Relaxed structures from a DFT study of the reaction InCH3(g) → InCH3* (adsorption of a growth species) on H-covered GaN(000-1)

They can include metastable forms and reference structures, such as a clean host or a free molecule. Learned potentials proposed many of the starting structures, and made any amorphous part.

A slab (CGa48H30InN51), relaxed in r2SCAN+rVV10 with the first 45 atoms held:
131
Lattice="11.0051 0 0 -5.5026 9.5307 0 0 0 30" pbc="T T F"
H 0.884 0.057 6
H 2.359 0.795 6
H 7.762 2.325 6
H 6.386 3.234 6
H 7.861 3.972 6
H 2.26 5.502 6
H 0.884 6.411 6
H 2.359 7.149 6
H -3.243 8.679 6
N 1.834 0 6.337
N 7.337 3.177 6.337
N 1.834 6.354 6.337
H 7.337 0 6.707
H -0.917 1.588 6.707
H 4.586 1.588 6.707
H 1.834 3.177 6.707
H -0.917 4.765 6.707
H 4.585 4.765 6.707
H -3.668 6.354 6.707
H -0.917 7.942 6.707
H 4.585 7.942 6.707
Ga 1.834 0 8.277
Ga 7.337 0 8.277
Ga -0.917 1.588 8.277
Ga 4.586 1.588 8.277
Ga 1.834 3.177 8.277
Ga 7.337 3.177 8.277
Ga -0.917 4.765 8.277
Ga 4.585 4.765 8.277
Ga -3.668 6.354 8.277
Ga 1.834 6.354 8.277
Ga -0.917 7.942 8.277
Ga 4.585 7.942 8.277
N 3.668 0 8.915
N 9.171 0 8.915
N 0.917 1.588 8.915
N 6.42 1.588 8.915
N -1.834 3.177 8.915
N 3.668 3.177 8.915
N 0.917 4.765 8.915
N 6.42 4.765 8.915
N -1.834 6.354 8.915
N 3.668 6.354 8.915
N -4.585 7.942 8.915
N 0.917 7.942 8.915
Ga 9.171 0 10.849
Ga 3.668 3.177 10.849
Ga -1.834 6.354 10.849
Ga 3.663 -0.001 10.864
Ga 0.92 1.584 10.864
Ga 6.421 1.591 10.861
Ga 9.168 3.177 10.861
Ga 0.92 4.77 10.864
Ga 6.421 4.763 10.862
Ga 3.663 6.354 10.863
Ga -4.583 7.947 10.863
Ga 0.919 7.937 10.864
N 1.835 0 11.517
N 7.336 0.001 11.504
N -0.918 1.589 11.504
N 4.587 1.588 11.504
N 1.834 3.177 11.502
N 7.337 3.176 11.512
N -0.918 4.765 11.505
N 4.586 4.766 11.503
N -3.668 6.353 11.503
N 1.834 6.354 11.519
N -0.917 7.942 11.503
N 4.585 7.942 11.502
Ga -0.911 1.594 13.445
Ga 4.587 1.581 13.443
Ga 1.823 3.177 13.443
Ga -0.912 4.76 13.445
Ga 4.585 4.774 13.443
Ga 7.33 6.357 13.442
Ga 4.59 7.932 13.443
Ga -0.912 7.951 13.444
Ga 1.827 9.528 13.443
Ga 1.834 0 13.469
Ga 7.339 3.177 13.454
Ga 1.834 6.354 13.471
N 3.679 0.001 14.1
N 0.913 1.596 14.097
N 6.419 1.588 14.104
N -1.832 3.178 14.104
N 3.667 3.176 14.094
N 0.911 4.757 14.102
N 6.419 4.767 14.093
N -1.834 6.354 14.1
N 3.677 6.354 14.102
N 6.415 7.934 14.099
N 0.912 7.952 14.101
N 3.667 9.529 14.094
Ga 6.445 1.631 16.043
Ga 3.663 3.18 16.014
Ga 6.435 4.726 16.032
Ga -1.834 6.356 16.019
Ga 3.673 9.527 16.013
Ga 0.957 1.523 16.056
Ga 9.125 3.168 16.05
Ga 0.956 4.828 16.06
Ga 3.592 6.354 16.065
Ga 0.953 7.877 16.059
Ga -4.551 8.008 16.058
Ga -1.91 9.528 16.057
N 7.336 0.002 16.641
N -0.912 1.585 16.624
N 4.587 1.588 16.638
N 1.83 3.176 16.64
N -0.92 4.761 16.645
N 4.584 4.767 16.627
N 7.332 6.351 16.633
N -0.916 7.945 16.642
N 4.586 7.94 16.641
N 7.336 3.182 16.704
N 1.83 6.354 16.686
N -3.667 9.53 16.682
H 10.08 1.569 17.644
H 4.624 4.736 17.649
H 4.566 1.614 17.659
H 1.853 3.174 17.66
H -0.913 4.773 17.666
H 7.319 6.34 17.655
H -0.927 7.93 17.662
H 4.581 7.958 17.661
H 1.861 9.529 17.66
In 7.043 3.418 19.045
H 8.812 1.153 19.213
H -1.226 2.639 19.356
C 8.832 2.162 19.644
H 8.855 2.048 20.731

A slab (CGa48H30InN51), relaxed in r2SCAN+rVV10 with the first 45 atoms held:
131
Lattice="11.0051 0 0 -5.5026 9.5307 0 0 0 30" pbc="T T F"
H 0.884 0.057 6
H 2.359 0.795 6
H 7.762 2.325 6
H 6.386 3.234 6
H 7.861 3.972 6
H 2.26 5.502 6
H 0.884 6.411 6
H 2.359 7.149 6
H -3.243 8.679 6
N 1.834 0 6.337
N 7.337 3.177 6.337
N 1.834 6.354 6.337
H 7.337 0 6.707
H -0.917 1.588 6.707
H 4.586 1.588 6.707
H 1.834 3.177 6.707
H -0.917 4.765 6.707
H 4.585 4.765 6.707
H -3.668 6.354 6.707
H -0.917 7.942 6.707
H 4.585 7.942 6.707
Ga 1.834 0 8.277
Ga 7.337 0 8.277
Ga -0.917 1.588 8.277
Ga 4.586 1.588 8.277
Ga 1.834 3.177 8.277
Ga 7.337 3.177 8.277
Ga -0.917 4.765 8.277
Ga 4.585 4.765 8.277
Ga -3.668 6.354 8.277
Ga 1.834 6.354 8.277
Ga -0.917 7.942 8.277
Ga 4.585 7.942 8.277
N 3.668 0 8.915
N 9.171 0 8.915
N 0.917 1.588 8.915
N 6.42 1.588 8.915
N -1.834 3.177 8.915
N 3.668 3.177 8.915
N 0.917 4.765 8.915
N 6.42 4.765 8.915
N -1.834 6.354 8.915
N 3.668 6.354 8.915
N -4.585 7.942 8.915
N 0.917 7.942 8.915
Ga 9.171 0 10.849
Ga 3.668 3.177 10.849
Ga -1.834 6.354 10.849
Ga 3.663 0 10.864
Ga 0.92 1.583 10.864
Ga 6.422 1.593 10.864
Ga 9.166 3.176 10.863
Ga 0.919 4.768 10.862
Ga 6.423 4.761 10.864
Ga 3.665 6.354 10.861
Ga -4.582 7.947 10.864
Ga 0.919 7.94 10.862
N 1.834 -0.001 11.519
N -0.917 1.588 11.502
N 4.585 1.588 11.502
N 1.834 3.177 11.503
N 7.337 3.177 11.517
N -0.917 4.766 11.503
N 4.585 4.767 11.504
N -3.668 6.354 11.503
N 1.835 6.354 11.512
N -0.916 7.942 11.505
N 4.585 7.941 11.504
N 1.834 9.53 11.504
Ga 7.329 0.002 13.445
Ga -0.909 1.597 13.443
Ga 4.591 1.579 13.443
Ga 1.827 3.172 13.443
Ga -0.916 4.758 13.442
Ga 4.591 4.77 13.443
Ga 7.327 6.354 13.444
Ga -0.915 7.95 13.445
Ga 4.592 7.937 13.443
Ga 1.834 0 13.472
Ga 7.337 3.177 13.469
Ga 1.833 6.356 13.454
N 9.173 0 14.093
N 0.913 1.596 14.102
N 6.415 1.581 14.097
N -1.824 3.177 14.098
N 3.67 3.176 14.094
N 0.916 4.764 14.094
N 6.414 4.774 14.1
N -1.834 6.354 14.1
N 3.669 6.354 14.103
N 0.916 7.944 14.104
N 6.414 7.933 14.101
N -1.824 9.53 14.102
Ga 9.172 0.005 16.012
Ga 3.67 3.171 16.014
Ga 0.946 4.798 16.032
Ga -1.836 6.353 16.019
Ga 3.62 6.352 16.042
Ga 3.595 0.002 16.061
Ga 0.956 1.523 16.065
Ga 6.457 1.656 16.056
Ga 9.097 3.173 16.056
Ga 6.459 4.701 16.058
Ga 0.948 7.906 16.051
Ga -4.546 8.006 16.059
N 7.337 0.006 16.623
N -0.915 1.59 16.64
N 4.589 1.586 16.64
N 1.835 3.174 16.627
N -0.911 4.763 16.634
N 4.586 4.766 16.636
N 7.335 6.354 16.642
N -0.912 7.942 16.644
N 4.583 7.939 16.641
N 7.339 3.178 16.681
N 1.831 6.351 16.704
N -3.667 9.527 16.686
H 7.35 0.004 17.643
H 1.853 3.226 17.649
H 4.58 1.607 17.661
H 10.077 1.576 17.66
H 4.564 4.735 17.657
H -0.904 4.755 17.656
H -3.653 6.352 17.661
H -0.922 7.94 17.665
H 4.576 7.965 17.661
In 1.834 5.977 19.047
H 0.862 8.683 19.232
H 2.636 8.711 19.336
C 1.736 8.162 19.643
H 1.671 8.242 20.731

A slab (CGa48H30InN51), relaxed in r2SCAN+rVV10 with the first 45 atoms held:
131
Lattice="11.0051 0 0 -5.5026 9.5307 0 0 0 30" pbc="T T F"
H 0.884 0.057 6
H 2.359 0.795 6
H 7.762 2.325 6
H 6.386 3.234 6
H 7.861 3.972 6
H 2.26 5.502 6
H 0.884 6.411 6
H 2.359 7.149 6
H -3.243 8.679 6
N 1.834 0 6.337
N 7.337 3.177 6.337
N 1.834 6.354 6.337
H 7.337 0 6.707
H -0.917 1.588 6.707
H 4.586 1.588 6.707
H 1.834 3.177 6.707
H -0.917 4.765 6.707
H 4.585 4.765 6.707
H -3.668 6.354 6.707
H -0.917 7.942 6.707
H 4.585 7.942 6.707
Ga 1.834 0 8.277
Ga 7.337 0 8.277
Ga -0.917 1.588 8.277
Ga 4.586 1.588 8.277
Ga 1.834 3.177 8.277
Ga 7.337 3.177 8.277
Ga -0.917 4.765 8.277
Ga 4.585 4.765 8.277
Ga -3.668 6.354 8.277
Ga 1.834 6.354 8.277
Ga -0.917 7.942 8.277
Ga 4.585 7.942 8.277
N 3.668 0 8.915
N 9.171 0 8.915
N 0.917 1.588 8.915
N 6.42 1.588 8.915
N -1.834 3.177 8.915
N 3.668 3.177 8.915
N 0.917 4.765 8.915
N 6.42 4.765 8.915
N -1.834 6.354 8.915
N 3.668 6.354 8.915
N -4.585 7.942 8.915
N 0.917 7.942 8.915
Ga 9.171 0 10.849
Ga 3.668 3.177 10.849
Ga -1.834 6.354 10.849
Ga 3.664 0 10.863
Ga 0.92 1.585 10.863
Ga 6.422 1.593 10.863
Ga 9.166 3.177 10.863
Ga 0.919 4.77 10.863
Ga 6.422 4.761 10.863
Ga 3.664 6.354 10.863
Ga -4.583 7.946 10.863
Ga 0.919 7.938 10.863
N 1.834 0 11.517
N 7.336 0 11.502
N -0.917 1.589 11.502
N 4.585 1.588 11.504
N 1.834 3.177 11.504
N 7.337 3.177 11.517
N -0.917 4.765 11.504
N 4.586 4.766 11.504
N -3.669 6.354 11.504
N 1.834 6.354 11.517
N -0.917 7.943 11.504
N 4.586 7.941 11.502
Ga 7.326 0 13.443
Ga -0.912 1.598 13.443
Ga 4.591 1.58 13.444
Ga 1.824 3.177 13.444
Ga -0.912 4.756 13.444
Ga 4.59 4.775 13.444
Ga 7.326 6.354 13.444
Ga 4.591 7.933 13.442
Ga -0.912 7.951 13.444
Ga 1.834 0 13.466
Ga 7.337 3.177 13.466
Ga 1.834 6.354 13.466
N 3.676 0 14.102
N 9.171 0 14.086
N 0.914 1.595 14.102
N 6.416 1.583 14.101
N -1.827 3.177 14.102
N 3.668 3.177 14.095
N 0.913 4.759 14.102
N 6.416 4.772 14.102
N -1.834 6.354 14.095
N 3.676 6.354 14.102
N 0.913 7.948 14.102
N 6.416 7.936 14.102
Ga 9.171 0 16.002
Ga 3.668 3.177 16.009
Ga -1.834 6.354 16.009
Ga 3.593 0 16.056
Ga 0.953 1.522 16.058
Ga 6.459 1.653 16.057
Ga 9.096 3.175 16.058
Ga 6.458 4.7 16.056
Ga 0.955 4.831 16.057
Ga 3.593 6.356 16.058
Ga 0.956 7.878 16.057
Ga -4.549 8.009 16.057
N 7.335 0 16.629
N -0.916 1.59 16.63
N 4.587 1.587 16.639
N 1.832 3.177 16.639
N -0.916 4.764 16.639
N 4.586 4.767 16.639
N 7.335 6.354 16.639
N -0.916 7.944 16.639
N 4.586 7.941 16.63
N 1.835 0 16.7
N 7.336 3.177 16.7
N 1.834 6.354 16.701
H 7.392 0.001 17.648
H 10.06 1.54 17.649
H 4.559 7.99 17.649
H 4.576 1.605 17.658
H 1.853 3.177 17.658
H 4.576 4.749 17.658
H -0.927 4.782 17.658
H -3.649 6.354 17.658
H -0.927 7.926 17.658
In 3.616 9.514 20.341
C 3.519 9.443 22.562
H 8.118 0.403 22.935
H 3.51 8.409 22.922
H 9.883 0.414 23.013
